According to RPBE//r2SCAN+rVV10, the reaction SiMe3(OMe) → SiMe3* + OMe* (SiMe3(OMe) = methoxytrimethylsilane) on bare tungsten(110) (cell footprint 1.13 nm²) (remark: r2SCAN+rVV10 missed its lab check on barriers) has an activation energy from the adsorbed state of 0.82 eV and a TS energy relative to separated reactants of 1.25 eV.
According to ωB97M-V//r2SCAN+rVV10, the reaction Zr(NMe2)4 → Zr(NMe2)3* + NMe2* (Zr(NMe2)4 = tetrakis(dimethylamido)zirconium) on a-Al2O3 with an OH site density of 7.2 sites/nm² (cell footprint 1.11 nm²) (remark: r2SCAN+rVV10 missed its lab check on barriers; crowded by its periodic images; includes a surface proton's move; one patch of a glass that a learned potential made; other bonds change too; the saddle may be that of another motion; the slab has a lower form) has an activation energy from the adsorbed state of 1.19 eV.